Computed values

| Crystal | Symmetry | System | Theory | Theoretical band gap [eV] |
|---|---|---|---|---|
| CaAgAs | P-6m2 | - | GAM | 0.00 |
| laitakarite (Bi4Se3) | - | under uniaxial strain of +1.2% in the [11-20] direction | vdW-DF3-opt2 | 0.00 |
| Cd3LaZr2 | P4/mmm | in the Mg3LaZr2 lattice | HSE06 | 0.00 |
| La4Al3Ga | C2/m | - | HSE06 | 0.00 |
| Zr4C2NO | R-3m | - | WC | 0.00 |
| TaSn2Pt2Te10 | C2/m | - | LDA | 0.00 |
| Cs2CaSnO4 | P1 | - | HSE12s | 3.88 |
| VCo | Pm-3m | +3% uniaxial deformation along [111], cell otherwise fixed | HSE03 | 0.00 |